Calculated properties

rock salt AlN with Zn on 16.7% of the cation sites and Ge on 16.7% of the cation sites, stress-free, one quasi-random Al32Zn8Ge8N48 cell / r2SCAN+rVV10 / effective CN of N 5.8 / mean bond length at N sites 2.044 Å
sphalerite-type Al0.67Sc0.33N with 4.17% Hf occupancy of the cation sites and 4.17% C occupancy of the anion sites, zero stress, one Al30Sc16Hf2C2N46 special quasirandom structure (SQS) / r2SCAN+rVV10 / effective CN of N 3.8 / mean bond length at N sites 1.963 Å / effective CN of C 4.0 / mean bond length at C sites 1.987 Å
zinc blende AlN with B on 4.17% of the cation sites and La on 4.17% of the cation sites, stress-free, one quasi-random Al44B2La2N48 cell / r2SCAN+rVV10 / effective CN of N 3.8 / mean bond length at N sites 1.881 Å
sphalerite-type GaN with Mg and Sn occupying 16.7% and 16.7% of the cation sublattice, respectively, zero stress, one Ga32Mg8Sn8N48 special quasirandom structure (SQS) / r2SCAN+rVV10 / effective CN of N 3.9 / mean bond length at N sites 1.985 Å
sphalerite-type AlN with Sr and Si occupying 4.17% and 4.17% of the cation sublattice, respectively, zero stress, one Al44Sr2Si2N48 special quasirandom structure (SQS) / r2SCAN+rVV10 / effective CN of N 3.8 / mean bond length at N sites 1.889 Å
(Zn, Ge)-codoped GaN in the rocksalt structure (4.17% and 4.17% of cation sites, respectively), zero stress, one Ga44Zn2Ge2N48 special quasirandom structure (SQS) / r2SCAN+rVV10 / effective CN of N 5.9 / mean bond length at N sites 2.103 Å
Be-Ti co-doped h-BN-like GaN (4.17% Be, 4.17% Ti of cation sites), constrained to be planar, zero stress, one Ga44Be2Ti2N48 special quasirandom structure (SQS) / r2SCAN+rVV10 / effective CN of N 3.4 / mean bond length at N sites 1.921 Å
(Be, Ge)-codoped AlN in the rocksalt structure (8.33% and 8.33% of cation sites, respectively), zero stress, one Al40Be4Ge4N48 special quasirandom structure (SQS) / r2SCAN+rVV10 / effective CN of N 5.7 / mean bond length at N sites 2.001 Å
Al0.67Sc0.33N in the flat-layer P6_3/mmc-type hexagonal structure (planarity imposed), 16.7% of cation sites occupied by Y, εxx = εyy = -1% referred to the wurtzite phase's (0001) plane, one SQS realization, Al24Sc16Y8N48 / r2SCAN+rVV10 / effective CN of N 3.4 / mean bond length at N sites 1.961 Å
sphalerite-type GaN with Sr and Ti occupying 4.17% and 4.17% of the cation sublattice, respectively, zero stress, one Ga44Sr2Ti2N48 special quasirandom structure (SQS) / r2SCAN+rVV10 / effective CN of N 3.9 / mean bond length at N sites 1.951 Å
(Be, Hf)-codoped AlN in the rocksalt structure (12.5% and 12.5% of cation sites, respectively), zero stress, one Al36Be6Hf6N48 special quasirandom structure (SQS) / r2SCAN+rVV10 / effective CN of N 5.2 / mean bond length at N sites 2.007 Å
nonpolar layered hexagonal Al0.67Sc0.33N with its layers held flat and zinc substituting for 4.17% of the cations and oxygen for 4.17% of the anions, zero stress, one Al30Sc16Zn2N46O2 special quasirandom structure (SQS) / r2SCAN+rVV10 / effective CN of N 4.5 / mean bond length at N sites 2.011 Å / effective CN of O 4.4 / mean bond length at O sites 2.091 Å
Mg-Hf co-doped h-BN-like AlN (16.7% Mg, 16.7% Hf of cation sites), constrained to be planar, εxx = εyy = 0% referred to the wurtzite phase's (0001) plane, one SQS realization, Al32Mg8Hf8N48 / r2SCAN+rVV10 / effective CN of N 3.6 / mean bond length at N sites 1.894 Å
sphalerite-type GaN with Mg and Sn occupying 8.33% and 8.33% of the cation sublattice, respectively, zero stress, one Ga40Mg4Sn4N48 special quasirandom structure (SQS) / r2SCAN+rVV10 / effective CN of N 4.0 / mean bond length at N sites 1.964 Å
wurtzite GaN alloyed with Be and Hf at 8.33% and 8.33% of the cation sites, respectively, zero stress, one Ga40Be4Hf4N48 special quasirandom structure (SQS) / r2SCAN+rVV10 / effective CN of N 4.0 / mean bond length at N sites 1.942 Å
Zn-Si co-doped h-BN-like GaN (16.7% Zn, 16.7% Si of cation sites), constrained to be planar, εxx = εyy = +2% referred to the wurtzite phase's (0001) plane, one SQS realization, Ga32Zn8Si8N48 / r2SCAN+rVV10 / effective CN of N 3.2 / mean bond length at N sites 1.862 Å